{"compound": "ordered Ge1.5Si1.5N4", "space_group": "No. 146", "system": "point defect v_{N}^× (next to 2 Ge and 1 Si), supercell of 28 atoms", "method": "DFT (PBEsol)", "remark": "doubtful: the moment doesn't fit the electron count, so bands are partly filled on this k-mesh", "calculated largest gap near EF [eV]": 0.961, "calculated gap between the highest occupied and lowest unoccupied levels [eV]": 0.000}
{"compound": "chalcopyrite MgSiN2", "space_group": "No. 122", "system": "(110) surface plane, 9.8 Å slab", "method": "DFT (PBE)", "conduction band minimum below the vacuum level [eV]": 2.74}
{"compound": "CdZn3S3Se", "space_group": "No. 160", "system": "point defect Sb_{Cd}, on 1 of 4 sublattice sites", "method": "DFT (LDA)", "remark": "doubtful: it includes the strain energy of another functional's geometry", "substitutional energy [eV]": 2.80}
{"compound": "Ag3In", "space_group": "No. 12", "system": "(100) surface plane, 10.1 Å slab", "method": "DFT (r2SCAN)", "E_vac − EF [eV]": 4.13}
{"compound": "Mo3Ag", "space_group": "No. 10", "method": "r2SCAN+SOC", "average DOS within approximately ±0.4 eV of the Fermi level [states/eV per atom]": 0.728}
{"compound": "Ni4FePt3", "space_group": "No. 139", "method": "DFT (PBEsol)", "calculated density [g/cc]": 14.60, "average nearest-neighbor distance [Å]": 2.584, "unit-cell parameter a [Å]": 5.281, "unit-cell edge length c [Å]": 7.146, "average bond length from Fe to its 12 closest atoms [Å]": 2.603, "average bond length from Pt to its 12 closest atoms [Å]": 2.603}
{"compound": "KNaTe", "space_group": "No. 62", "system": "(001) surface plane, 9.4 Å slab", "method": "PBE+D4", "remark": "doubtful: it includes the strain energy of another functional's geometry", "surface energy γ [J/m^2]": 0.33}
{"compound": "ordered WS0.5Se1.5", "space_group": "No. 26", "system": "sheet, 2-layer slab", "method": "r2SCAN+D3(BJ)", "directional harmonic mean hole mass ⟨1/mh*⟩⁻¹ [m₀]": 1.133}
{"compound": "PtAu", "space_group": "No. 187", "system": "(11-20) surface plane, 4.2 Å slab", "method": "PET-OMAD-S (machine-learned potential)", "surface energy γ [J/m^2]": 1.73}
{"compound": "VHfS4", "space_group": "No. 10", "system": "sheet, 2-layer slab", "method": "DFT (LDA)", "average DOS within approximately ±0.2 eV of the Fermi level [states/eV per atom]": 0.591, "spin polarization near the Fermi level [%]": 23.15, "maximum local spin moment [μB]": 0.323}
{"compound": "InAlBAs3", "space_group": "No. 156", "method": "DFT (PBE)", "unit-cell parameter a [Å]": 3.938, "unit-cell edge length c [Å]": 9.900, "calculated density [g/cc]": 4.714, "average nearest-neighbor distance [Å]": 2.330, "smallest interatomic separation [Å]": 2.086}
{"compound": "TiWAl6", "space_group": "No. 12", "system": "(010) surface plane, 3.8 Å slab", "method": "EAM (force field)", "surface energy γ [J/m^2]": 1.15}